First-principles data

When a Zn atom (bonded to 4 O; 3.91 Å from the defect) at an O vacancy holding one H (charge -1; as H on metal; the missing O was bonded to 1 Ga and 2 Zn; nearest metals Zn at 1.4 Å, Ga at 1.6 Å, Zn at 2.3 Å, Zn at 3.2 Å and Zn at 3.3 Å) in amorphous Ga-Zn oxide (Ga:Zn = 1:2) is calculated with HSE06 on r2SCAN geometries (remark: such values missed their lab check; a learned potential made the glass; metals trap two of the electrons, and in HSE06 such forms are almost never as stable as charge +1), the QCC C_Q for Zn-67 is -24.4 MHz.
We ran HSE06 on r2SCAN geometries on a Zn atom (bonded to 4 O at 1.94 to 2.05 Å) (the higher in coupling of 2 such) in amorphous ternary oxide containing gallium and zinc in a mole ratio of 1 to 5 (quenched sample no. 6, free of defects) (remark: such values missed their lab check; a learned potential made the glass; the sign means little, as η is near 1) and found that its QCC C_Q for Zn-67 is 22.0 MHz.
We ran r2SCAN on a Zn atom (neighbours O at 1.94, 2.02, 2.03 and 2.15 Å; nearest metal Zn at 2.84 Å; 2.38 Å from the defect) at interstitial H (charge +1; as a hydroxyl; nearest metals Zn at 2.2 Å, Zn at 2.4 Å, Zn at 2.6 Å, Zn at 2.7 Å and In at 2.8 Å) in amorphous ternary oxide containing indium and zinc in a mole ratio of 1 to 5 (remark: such values missed their lab check; a learned potential made the glass) and found that its QCC C_Q for Zn-67 is 18.5 MHz and its EFG tensor asymmetry is 0.42.
We ran r2SCAN on a Zn atom (neighbours O at 1.94 and 2.01 Å; H at 1.61 Å; nearest metal Ga at 2.76 Å; 1.61 Å from the defect) at an O vacancy with one H 2.2 Å away (charge -1; as H on metal; the missing O was bonded to 1 Ga and 2 Zn; the metals nearest to the vacant site are Zn at 1.6 Å, Ga at 1.7 Å, Zn at 1.7 Å, Zn at 2.7 Å and Zn at 3.3 Å) in am-InGaZnO4 (remark: such values missed their lab check; a learned potential made the glass; it may ionize in a larger cell; metals trap two of the electrons, and in HSE06 such forms are almost never as stable as charge +1) and found that its QCC C_Q for Zn-67 is 23.2 MHz and its EFG tensor asymmetry is 0.79.
We ran HSE06 on r2SCAN geometries on a Zn atom (bonded to 5 O; 2.90 Å from the defect) at interstitial H (charge -1; as H on metal; nearest metals Zn at 1.8 Å, In at 1.9 Å, Zn at 2.3 Å, Zn at 2.9 Å and In at 3.5 Å) in amorphous ternary oxide containing indium and zinc in a mole ratio of 2 to 1 (remark: such values missed their lab check; a learned potential made the glass; usually not the lowest form at this charge) and found that its QCC C_Q for Zn-67 is -23.6 MHz.
We ran r2SCAN on a Zn atom (bonded to 4 O at 1.97 to 2.00 Å) in amorphous In-Zn oxide (In:Zn = 1:2) (defect-free, quenched sample 3) (remark: such values missed their lab check; a learned potential made the glass) and found that its QCC C_Q for Zn-67 is -15.6 MHz and its EFG tensor asymmetry is 0.73.
When a Zn atom (bonded to 5 O; 3.27 Å from the defect) at an O vacancy holding one H (charge -1; as H on metal; the missing O was bonded to 2 In and 1 Ga; nearest metals Ga at 2.0 Å, In at 2.4 Å, In at 2.4 Å, Zn at 3.1 Å and Ga at 3.1 Å) in amorphous In-Ga-Zn oxide (In:Ga:Zn = 2:1:3) is calculated with LAK on r2SCAN geometries (remark: such values missed their lab check; a learned potential made the glass; it may ionize in a larger cell; metals trap two of the electrons, and in HSE06 such forms are almost never as stable as charge +1; includes a lasting rearrangement of the glass), the QCC C_Q for Zn-67 is 20.1 MHz.
When a Zn atom (bonded to 4 O; 3.65 Å from the defect) at an O vacancy holding one H (charge +1; as H on metal; the missing O was bonded to 3 Ga; nearest metals Ga at 1.8 Å, Ga at 2.3 Å, Ga at 3.1 Å, Zn at 3.1 Å and Ga at 3.5 Å) in amorphous ternary oxide containing gallium and zinc in a mole ratio of 5 to 1 is calculated with r2SCAN (remark: such values missed their lab check; a learned potential made the glass), the QCC C_Q for Zn-67 is 30.1 MHz and the EFG tensor asymmetry is 0.56.
We ran r2SCAN on a Zn atom (bonded to 4 O at 1.92 to 2.05 Å) (the lower in coupling of 2 such) in amorphous InGaZnO_x (In/Ga/Zn molar ratio 1/3/6) (quenched sample no. 7, free of defects) (remark: such values missed their lab check; a learned potential made the glass; the sign means little, as η is near 1) and found that its QCC C_Q for Zn-67 is 20.9 MHz and its EFG tensor asymmetry is 0.94.
We ran r2SCAN on a Zn atom (bonded to 5 O at 1.94 to 2.50 Å) in amorphous ternary oxide containing gallium and zinc in a mole ratio of 2 to 1 (quenched sample no. 5, free of defects) (remark: such values missed their lab check; a learned potential made the glass) and found that its QCC C_Q for Zn-67 is 25.2 MHz and its EFG tensor asymmetry is 0.67.
We ran r2SCAN on a Zn atom (bonded to 4 O at 1.89 to 2.11 Å) in amorphous InGaZnO_x (In/Ga/Zn molar ratio 1/3/2) (quenched sample no. 8, free of defects) (remark: such values missed their lab check; a learned potential made the glass) and found that its QCC C_Q for Zn-67 is -22.7 MHz and its EFG tensor asymmetry is 0.84.
When a Zn atom (bonded to 4 O; 2.49 Å from the defect) at interstitial H (charge -1; as a hydroxyl; nearest metals Zn at 2.4 Å, Zn at 2.4 Å, Zn at 2.5 Å, Zn at 2.6 Å and Ga at 2.7 Å) in amorphous Ga-Zn oxide (Ga:Zn = 1:1) is calculated with HSE06 on r2SCAN geometries (remark: such values missed their lab check; a learned potential made the glass; metals trap two of the electrons; includes a lasting rearrangement of the glass), the QCC C_Q for Zn-67 is 20.2 MHz.
We ran r2SCAN on a Zn atom (neighbours O at 1.94, 1.98 and 2.03 Å; H at 1.74 Å; nearest metal Zn at 3.01 Å; 1.74 Å from the defect) at an O vacancy holding one H (charge +1; as H on metal; the missing O was bonded to 4 Zn; nearest metals Zn at 1.9 Å, Zn at 1.9 Å, Zn at 1.9 Å, Zn at 2.2 Å and Ga at 3.4 Å) in amorphous InGaZnO_x (In/Ga/Zn molar ratio 5/1/6) (remark: such values missed their lab check; a learned potential made the glass) and found that its QCC C_Q for Zn-67 is -12.6 MHz and its EFG tensor asymmetry is 0.42.
We ran HSE06 on r2SCAN geometries on a Zn atom (with a share of the trapped electrons; neighbours O at 1.98, 2.05 and 2.10 Å; nearest metal Zn at 2.45 Å; 4.29 Å from the defect) at interstitial H (charge -1; as a hydroxyl; nearest metals Zn at 2.4 Å, Zn at 2.4 Å, Zn at 2.7 Å, Zn at 2.8 Å and Zn at 2.9 Å) in amorphous ternary oxide containing indium and zinc in a mole ratio of 1 to 3 (remark: such values missed their lab check; a learned potential made the glass; it may ionize in a larger cell; metals trap two of the electrons, and in HSE06 such forms are almost never as stable as charge +1; includes a lasting rearrangement of the glass) and found that its QCC C_Q for Zn-67 is 44.5 MHz and its EFG tensor asymmetry is 0.15.